Computed values

Calculations on a neutral Si vacancy (site 1 of 2) in CaZnSi2N4 in I-4 (40-atom cell, from the pure elements) with LDA (remark: doubtful: it includes the strain energy of another functional's geometry) yield a formation energy of 9.49 eV.
Calculations on a neutral oxygen-site vacancy (VO) in Ba2TiRuO6 (barium titanium ruthenium oxide) in I4/mmm, #139 (30-atom cell, from the pure elements) with MACE-MPA-0 (machine-learned potential) yield a formation energy of 3.77 eV.
With PBEsol, we obtain for a neutral oxygen-site vacancy (VO) (site 1 of 3) in BaNbP2O8 in C2/m, #12 (36-atom cell, from the pure elements) a formation energy of 4.16 eV.
With r²SCAN+D3(BJ), we obtain for a neutral Se vacancy (next to 2 Sn and 1 Ta) in ZrTaSn2Se8 in P2/m (36-atom cell, from the pure elements) a formation energy of 1.37 eV.
With HSE06, we obtain for a neutral tin antisite on the germanium site (SnGe) (next to 3 Ge and 1 Sn) in ordered Sn0.4Ge0.6 in I41, #80 (30-atom cell, Sn-rich) (remark: doubtful: it includes the strain energy of another functional's geometry) a formation energy of 0.13 eV.
With PBEsol, we obtain for a neutral selenium-site vacancy (VSe) in Pb2Sn2SeTe3 in R-3m, #166 (32-atom cell, from the pure elements) a formation energy of 2.22 eV.
Calculations on a neutral Al-on-Mn antisite in MnFe2Al in F-43m (32-atom cell, from the pure elements) with HSE06 (remark: doubtful: it includes the strain energy of another functional's geometry) yield a formation energy of -0.40 eV.
Calculations on a neutral titanium antisite on the antimony site (TiSb) in Hf3Ti7Ga3Sb3 (hafnium titanium gallium antimonide) in P-62m, #189 (32-atom cell, from the pure elements) with PBEsol yield a formation energy of 1.97 eV.
With HSE06, we obtain for a neutral Na vacancy in KNaTa2O6 in Amm2 (40-atom cell, from the pure elements) (remark: doubtful: it includes the strain energy of another functional's geometry) a formation energy of 5.11 eV.
With PET-OMat-S (machine-learned potential), we obtain for the neutral tellurium self-interstitial (Te(i)) in HgZn5S3Te3 in P3m1, #156 (36-atom cell, from the pure elements) a formation energy of 1.53 eV.
Calculations on a neutral Ge-on-Te antisite in SnGe5Se5Te in P3m1 (48-atom cell, from the pure elements) with PBEsol (remark: doubtful) yield a formation energy of 1.18 eV.
Calculations on a neutral iridium-site vacancy (VIr) in La-Ir-Pd-Au compound La8Ir3PdAu4 in R-3m, #166 (32-atom cell, from the pure elements) with PBEsol yield a formation energy of 1.42 eV.